Crystal  Method  Remark  Result
Ga migration along O-Al-O (Al substituting for Si⁴⁺) at a rough Si(001)/SiO2 interface (charge state -1, around site 19, Si-O-Si angles 142° and 132°)  PET-MAD (a learned potential)  -  formation energy relative to the atom in crystalline Si and a host with the same charge -0.263 eV; migration barrier 0.445 eV
B substituting for Si in plane 3 (site 1, 4 Si neighbors) at the a-Ti0.50Si0.50/Si interface, sample 22  r2SCAN (our DFT code, unrelaxed)  -  segregation energy from the bulk -0.329 eV; shift of the electron barrier 0.673 eV
arsenic impurity occupying silicon site 3 in plane 5, surrounded by 4 Si, at an amorphous Ti0.50Si0.50 contact on silicon (wide sample 2)  r2SCAN  -  volume added by the dopant -1.26 Å³; energy left once the dopant is taken out 0.00026 eV; volume change left once the dopant is taken out, in size 0.30 Å³
(11-24) grain boundary in Ru with vacancies at both the loose site and the tight site  PET-MAD (a learned potential)  -  segregation energy per defect -1.65 eV; boundary energy 2.30 J/m²; excess volume 0.353 Å
Tl hopping along Si¹⁺-O-Si⁴⁺ at a Si(110)/SiO2 interface, model A (across 34: Si-O-Si 164°) at -3.8% strain  PET-MAD (a learned potential)  -  formation energy relative to the atom in crystalline Si 1.75 eV; energy change in the hop 1.78 eV
HF2Si-OCF3 splitting off COF2  CCSD(T) at the basis limit  -  barrier 1.354 eV; reaction energy -0.206 eV
oxygen on a monolayer of Ir on Cu(111) at +6% strain  PET-MAD (a learned potential)  -  O adsorption energy at 1/4 ML -3.48 eV; O adsorption energy from 1/4 to 1/2 ML -2.66 eV; O adsorption energy from 1/2 to 1 ML -0.855 eV; upright O vibration at 1/4 ML 563 cm⁻¹
sample 22 of the junction between amorphous Ti0.50Si0.50 and the underlying Si with one Ga atom in an interstice of the film (site 3, coordination shell of 1 Ti and 6 Si)  PET-MAD (a learned potential, unrelaxed)  -  segregation energy from the bulk 1.97 eV
O hopping along O-Si⁴⁺-O at a Si(110)/SiO2 interface, model D (around 16: Si-O-Si 129° and 152°)  PET-MAD (a learned potential)  -  energy change in the hop 0.155 eV; migration barrier 1.12 eV
oxygen on Mo(110), after 30 L of O2 at 300 K  PET-MAD (a learned potential)  -  adsorption energy of the last O atoms -4.24 eV; mean O adsorption energy -4.74 eV
C_Si in the film at the a-Ti0.50Si0.50/Si interface (sample 7, site 11, neighbors: 7 Ti, 2 Si)  PET-MAD (a learned potential, unrelaxed)  -  segregation energy from the bulk -0.646 eV
Ru grain boundary on (11-21) with interstitial hole 3 occupied by O  PET-MAD (a learned potential)  -  segregation energy per defect -0.595 eV; boundary energy 0.227 J/m²; excess volume 0.403 Å
silicon-decorated Σ5(210) grain boundary of cobalt (solute in interstice 1, 2-fold supercell)  PET-OMATPES (a learned potential)  -  segregation energy per defect -0.829 eV; boundary energy 1.03 J/m²; excess volume 0.580 Å
oxygen on Ta(110)  r2SCAN (our DFT code)  may be unconverged  change in work function at 1/4 ML -0.32 eV
Σ13(510) Mo grain boundary with C at interstitial site 1  PET-MAD (a learned potential)  -  segregation energy per defect -2.19 eV; boundary energy 0.297 J/m²; excess volume 0.277 Å
a Σ13(510) grain boundary in W, second form, with S in hole 2  PET-MAD (a learned potential)  -  segregation energy per defect -3.90 eV; excess volume 0.533 Å
oxygen on Re(0001) at +3.6% strain  PET-MAD (a learned potential)  -  O adsorption energy at 1/4 ML -5.19 eV; O adsorption energy from 1/4 to 1/2 ML -4.94 eV; O adsorption energy from 1/2 to 1 ML -4.01 eV; upright O vibration at 1/4 ML 522 cm⁻¹
the insertion of Al(CH3) into H3C-SiH3  CCSD(T) at the basis limit  -  insertion barrier 129.60 kJ/mol; reaction energy -110.22 kJ/mol; singlet-triplet gap of the attacker 205.22 kJ/mol
elementary Si diffusion step via C-O-Si(4+) in Si(001)/SiO2 interface structure A with substitutional C at the Si(2+) position (crossing 17, 144° Si-O-Si angle)  PET-MAD (a learned potential)  -  formation energy relative to the atom in crystalline Si -0.247 eV; energy change in the hop 2.21 eV
Sn_Si in the film at the a-Ti0.62Si0.38/Si interface (sample 2, site 8, neighbors: 8 Ti, 1 Si)  PET-MAD (a learned potential, unrelaxed)  -  segregation energy from the bulk 0.87 eV
a Σ9(221) grain boundary in Cu with its roomy atom taken out  r2SCAN (CP2K, on a learned potential's structure)  -  specific resistance 0.1897 fΩ m²
Σ9(221) grain boundary in Cu with C in hole 1 and C for its roomy atom and S for its tight atom  PET-MAD (a learned potential)  -  segregation energy per defect -0.752 eV; boundary energy -1.01 J/m²; excess volume 1.73 Å
a Σ3(112) grain boundary in Mo with C in hole 2 and S for its tight atom, in a 2-fold cell  LDA (CP2K, on a learned potential's structure)  -  specific resistance 0.913 fΩ m²
H3Si-SiH2Cl bond activation by insertion of BF  ωB97M-V (Psi4, def2-TZVPD)  -  insertion barrier 78.12 kJ/mol; reaction energy -142.75 kJ/mol; singlet-triplet gap of the attacker 359.10 kJ/mol